First-principles data

[RPBE] Σ3 [1-10] asymmetric tilt grain boundary with boundary planes (110) and (114) in bcc Mo (remark: the same calculation in r2SCAN missed its lab check): grain-boundary energy, γGB = 1.528 J m⁻²
[PBEsol] Σ43 (761)[-111] symmetric tilt grain boundary in bcc Nb (remark: the same calculation in r2SCAN missed its lab check): grain-boundary energy, γGB = 0.808 J m⁻²
[RPBE] the asymmetric 35.4° grain boundary (1 -4 1)/(-11 -4 5) (Σ27) in CsCl-type NiAl (remark: not checked against measurements): grain-boundary energy γGB = 1.13 J m⁻²
[r²SCAN] sigma-3 asymmetric tilt grain boundary (110)/(114) with tilt axis [1-10] in fcc Ir (remark: this method missed its lab check): grain-boundary energy γGB = 1.145 J m⁻², area-normalised excess volume = 0.21 angstrom